When Ag2SeS3Ta2O14 (#6) is calculated with r2SCAN+D3(BJ), the energy of mixing ΔE_mix (reference states: AgSe2TaO7 and AgS2TaO7, both in space group Cmcm) is 0.988 meV/atom.